First-principles data

## Cd2OF2 (Ibca)
r2SCAN+rVV10 results
mean atomic volume: 14.8 Å3/atom

## ordered Mg0.25Cd0.5Zn0.25O (Imma)
r²SCAN results
mean atomic volume: 11.3 Å3/atom